We ran r2SCAN+U on Ag2MnF8 (space group P-3m1) and found that its in-plane electron effective mass m*ab is 7.0 m_e and its electron effective mass along c is 0.40 m_e.
When Y8AuGe5 (space group I-4) is calculated with r2SCAN meta-GGA, the V/N is 25 Å^3/atom.
We ran r2SCAN meta-GGA on La3AgAl3 (space group C2/m) and found that its absorption cross section per unit volume of a small sphere in water from 400 to 700 nm is 17 μm²/μm³ and its absorption cross section per unit volume of a small sphere in water from 700 to 1350 nm is 4.8 μm²/μm³.
We ran r2SCAN meta-GGA on Heusler LuPd2In (remark: metallic, and in good metals electrons carry most of the heat) and found that its B/G is 3.00, its P-wave velocity VP is 3.98 km s⁻¹, its vt is 1.91 km s⁻¹, its average sound velocity is 2.15 km s⁻¹, its θD is 242 K and its minimum lattice contribution to the thermal conductivity is 0.62 W/mK.
When Tl2BiP2S7 (space group C2/c) is calculated with r2SCAN+rVV10, the main component Vzz of the EFG tensor at Bi is -11.2 ×10²¹ V/m², the asymmetry parameter η of the Bi EFG tensor is 0.45, the magnitude of CQ(Bi) is 114 MHz and the highest NQR transition frequency for Bi is 18.8 MHz.
When Pd2AgSb2 (space group C2/m) is calculated with r2SCAN meta-GGA, the 44 component of the elastic stiffness tensor in Voigt notation is 18.0 GPa, the 55 component of the elastic stiffness tensor in Voigt notation is 25.3 GPa, the 66 component of the elastic stiffness tensor in Voigt notation is 30.5 GPa, the 15 component of the elastic stiffness tensor in Voigt notation is 10.8 GPa, the 25 component of the elastic stiffness tensor in Voigt notation is -5.1 GPa and the 35 component of the elastic stiffness tensor in Voigt notation is 0.8 GPa.
We ran HSE06 hybrid DFT on NdDyCr2O8 (space group F222) (remark: 4f moments left out) and found that its max abs(m) in Cr atomic spheres is 0.79 Bohr magnetons.
When YPdIn2 (space group Cmcm) is calculated with r2SCAN meta-GGA, the occupation n_4d per Y atom is 2.0, the EF-referenced center of mass of the occupied Y 4d partial DOS is -2.20 eV, the occupation n_4d per Pd atom is 9.3, the EF-referenced center of mass of the occupied Pd 4d partial DOS is -3.36 eV, the occupation n_5s per In atom is 1.1 and the EF-referenced center of mass of the occupied In 5s partial DOS is -6.03 eV.
When Sc2CoAuC (space group P4/mmm) is calculated with r2SCAN meta-GGA, the total magnetic moment per atom is 0.0 μB per atom.
We ran r2SCAN+rVV10 shifted to the HSE06 gap on HfHSeBr (space group R3m) and found that its refractive index perpendicular to the c axis at 589 nm is 2.95 and its refractive index along the c axis at 589 nm is 2.65.
When Ca3In2Sn4 (space group C2/m) is calculated with r2SCAN meta-GGA, the CIE L* is 79, the CIE a* is 0.00, the CIELAB yellow-blue coordinate b* is -4 and the CIELAB chroma C* is 4.
We ran r2SCAN meta-GGA on Y3Ru2Sn7 (space group Cmmm) and found that its occupation n_4d per Y atom is 2.1, its EF-referenced center of mass of the occupied Y 4d partial DOS is -2.33 eV, its occupation n_4d per Ru atom is 7.6, its EF-referenced center of mass of the occupied Ru 4d partial DOS is -2.32 eV, its occupation n_5s per Sn atom is 1.4 and its EF-referenced center of mass of the occupied Sn 5s partial DOS is -7.68 eV.
When Sc3MoRu4 (space group R-3m) is calculated with r2SCAN meta-GGA, the ε2^inter(0.5 eV) is 23, the ε2^inter(0.75 eV) is 27, the ε2^inter(1 eV) is 24, the ε2^inter(1.25 eV) is 26, the ε2^inter(1.5 eV) is 40 and the ε2^inter(2 eV) is 33.
We ran r2SCAN meta-GGA on LaMg2Si2 (space group I4/mmm) and found that its λ_dip (reflectance) is 440 nm and its reflectivity at the dip wavelength is 46 %.
We ran HSE06 hybrid DFT on Ba2Au2BiAs (space group P-6m2) and found that its calculated bandgap is 0.0 eV.
When anti-ThCr2Si2-type Er2BiO2 is calculated with r2SCAN meta-GGA, the free-carrier plasma frequency is 4.94 eV, the square root of the mean-square Fermi velocity is 12.8 ×10⁵ m/s, the interconnect figure of merit ρλ is 25.7 ×10⁻¹⁶ Ω m², the lowest plasma frequency ωp is 0.28 eV, the largest principal plasma frequency is 6.05 eV and the ρ × λ (best axis) is 17.2 ×10⁻¹⁶ Ω m².